Calculations on an O atom (bonded to 2 Ga and 1 Zn; 3.82 Å from the defect) at an O vacancy (charge +2; the missing O was bonded to 1 In, 1 Ga and 1 Zn; nearest metals Ga at 2.4 Å, Zn at 2.6 Å, In at 2.6 Å, Ga at 2.8 Å and Ga at 2.9 Å) in amorphous oxide with a metal composition of In:Ga:Zn = 1:4:1 with LAK on r2SCAN geometries (remark: such values missed their lab check; a learned potential made the glass) yield a quadrupole coupling C_Q of ¹⁷O of 5.28 MHz. With RPBE-D3//r2SCAN+rVV10, we obtain for Hf(NMe2)4 adsorbed on bare monoclinic ZrO2(001) (coverage 0.93 per nm², intact) (remark: not checked against measurements; partly dissociated, with a bond stretched by over 18%; the clean slab may have lower forms) an adsorption energy (negative if bound) of -3.99 eV. With harmonic transition-state theory on rev-vdW-DF2, we obtain for the surface reaction Si₂H₆(a) → 2 SiH₃(a) on Si-terminated NbSi₂ (10-12) precovered with 13.7 Si per square nanometre (1.53 nm² of surface per periodic cell) (remark: this method missed its lab check on clean surfaces' barriers; the layer has a lower arrangement that the search missed) a log10 of the forward rate constant in s⁻¹ (200 °C) of 1.8, a log10 of the forward rate constant in s⁻¹ (300 °C) of 3.6, a log10 of the forward rate constant in s⁻¹ (400 °C) of 4.8, a log10 of the backward rate constant in s⁻¹ (300 °C, per site at unit coverages) of -4.9 and a log10 of the reaction probability per collision from the gas (300 °C) of -7.8. With PBEsol on HSE06 geometries, we obtain for Si on Hf's site next to interstitial O in HfO2 in Pca21 (charge +1, spin 1/2, about C1 symmetry, nucleus: O with 1 O at 1.31 Å, 1 Si at 1.81 Å and 1 Hf at 2.87 Å, part of the defect and with the most spin) (remark: the electron may be partly the host's own) an isotropic ¹⁷O hyperfine coupling a of -27.1 MHz, an axial ¹⁷O hyperfine coupling b (A∥ = a + 2b) of -80.2 MHz, a quadrupole coupling eQVzz/h of ¹⁷O of 11.5 MHz and a net spin on the atom (in its Voronoi cell) of 0.451 electrons. With HSE06 on r2SCAN geometries, we obtain for an In atom (bonded to 5 O and 1 H; to 6 O without the defect; 2.37 Å from the defect) at an O vacancy holding two H (charge +2; as one H on metal and a hydroxyl; the missing O was bonded to 2 In and 2 Zn; nearest metals Zn at 1.9 Å, In at 2.2 Å, In at 2.5 Å, Zn at 2.6 Å and Ga at 3.3 Å) in amorphous In-Ga-Zn oxide (In:Ga:Zn = 1:1:2) (remark: such values missed their lab check, which had only other elements; a learned potential made the glass) a quadrupole coupling C_Q of ¹¹⁵In of 153 MHz. With r2SCAN with HSE06 band edges, we obtain for Se on N's site in YAl3N4 in Cm (an ordered alloy, on the 2a site with 4 Al neighbours at a mean 2.02 Å, in the growth that favours it most, with chemical potentials relative to the elements of -3.08 eV for Se and -2.89 eV for N) (remark: not converged with the cell's size; the host itself is unstable; the chemical potentials are unsure; not checked against measurements) a formation energy with Fermi level at valence band top (charge -1) of 5.64 eV. With ωB97X-D3(BJ), we obtain for the gas-phase reaction Hf(CH3O)(MeCp)2(CH3) + cyclo[OSiH2OSiH2OSiH2] → Hf(OSiH2OSiH2OSiH2(cyclo[C(CH3)CHCHCHCH]))(CH3O)(MeCp)(CH3) (second reactant: a molecular model of a siloxane ring of three Si; surface modeled: silica) a Hirshfeld charge on the Hf in the product of 0.69 e and a Hirshfeld charge on the Si at the reaction site in the product of 0.41 e. With PBEsol on HSE06 geometries, we obtain for interstitial copper complexed with a gallium-for-aluminum substitution (Cuᵢ–Ga_Al) in α-Al₂O₃ in R-3c, no. 167 (Q = +3, S = 1, ~C1) a net spin on all the Al atoms of 0.01 electrons, a net spin on all the Cu atoms of 0.87 electrons, a net spin on all the Ga atoms of 0.00 electrons and a net spin on all the O atoms of 1.12 electrons. Calculations on polar orthorhombic (Pca21) HfO₂ with Sc on 12.5% of the cation sites and compensating vacancies on 3.12% of the O sites ((111) film, 0% biaxial strain, Hf₂₈Sc₄O₆₂ SQS cell, homogeneous polarization switching with polar and spacer layers interchanged) with DFT (LDA) (remark: not checked against measurements) yield a switching barrier of 59.2 meV per formula unit, an energy of the reversed state relative to the start, with the dopants left in place of 31.3 meV per formula unit and a spontaneous polarization (half the charge switched along c) of 47.3 μC/cm². Calculations on a free-standing 1.3 nm thick (0001) film of TaN in P-6m2 (9 atomic layers, both faces Ta-terminated, with 6.7 F atoms/nm² adsorbed in an ordered layer on the top face, 300 K, current along [1-100]) with PBEsol on rescaled r2SCAN geometries (remark: not checked against measurements; a slightly lower magnetic state may exist; for the clean film: functionals differ widely on its moments) yield a ratio to the clean film's ballistic conductance (along the same crystal direction) of 0.626. With DFT (r2SCAN), we obtain for Mg at the Σ13 (31-40)[0001] STGB in hcp Ru (one segregated atom for every 0.83 nm² of boundary) (remark: not checked against measurements; the host has moments that may be an artifact) a free-surface segregation energy from a substitutional site in bulk Ru (negative if bound) (solute left where the cleavage finds it) of -2.06 eV. With r2SCAN with HSE06 band edges, we obtain for interstitial palladium (Pdᵢ) in monoclinic GaAl₇N₈ in Cm, no. 8 (ordered alloy) (remark: a lower state may be missing; less sure for a partly filled d or f shell; a charge may not be stable; an unsure finite-size correction; the host's gap may be too narrow) a transition level above valence band (+4/+3) of 0.05 eV and a transition level below conduction band (+4/+3) of 5.18 eV. With G0W0@ωB97X-D3(BJ)//ωB97X-D3(BJ), we obtain for gaseous SnMeI2 (name: diiodo(methyl)tin) (remark: not checked against measurements) a binding energy of occupied level 13 (counted from the highest, with levels of like energy grouped) of 15.5 eV, a binding energy of occupied level 14 (counted from the highest, with levels of like energy grouped) of 20.8 eV, a binding energy of occupied level 15 (counted from the highest, with levels of like energy grouped) of 21.4 eV and a binding energy of occupied level 16 (counted from the highest, with levels of like energy grouped) of 22.6 eV. With r2SCAN ΔSCF on r2SCAN+rVV10 geometries, we obtain for a surface Al atom (bonded to 6 Ni and 2 Al, and to O of the adsorbate; 0.2 Å above the adsorbate-free surface's top heavy atom) beside intact adsorbed WOCl4 on clean (110) surface of NiAl (adsorption density 1.08 nm⁻²) (remark: its lab check passed, but had no case like this; partly dissociated, with a bond stretched by over 18%) a core-level Al 2p3/2 binding-energy shift (relative to the substrate's own line) of 0.48 eV, an initial-state part of the Al 2p3/2 shift (relative to the substrate's own line) of 0.48 eV and a final-state (screening) part of the Al 2p3/2 shift (relative to the substrate's own line) of 0.00 eV. With r2SCAN on HSE06 geometries, we obtain for Si on N's site next to Ti on Si's site in beta-Si3N4 in P63/m (charge 0, spin 1/2, on the N site with 3 Si at a mean 1.73 Å, about Cs symmetry, nucleus: Si with 3 N at 1.78 to 1.79 Å, 2.5 Å from the atom with the most spin) a net spin on the atom (in its Voronoi cell) of -0.026 electrons. Calculations on an O atom (neighbours Zn at 1.93 Å (which has 4 O), Zn at 1.97 Å (4 O), Zn at 1.98 Å (4 O), In at 2.40 Å (5 O); 3.06 Å from the defect) at an O vacancy (charge 0; the missing O was bonded to 3 In and 1 Zn; nearest metals Zn at 1.7 Å, In at 2.0 Å, In at 2.2 Å, In at 2.8 Å and Zn at 3.0 Å) in amorphous In-Ga-Zn oxide (In:Ga:Zn = 5:1:3) with r2SCAN with half a core hole (remark: such values missed their lab check; a learned potential made the glass; it may ionize in a larger cell) yield a shift of the onset of the O K-edge absorption (relative to the same atom without the defect) of -0.51 eV and a shift of the centroid of the O K-edge absorption (relative to the same atom without the defect) of -0.08 eV.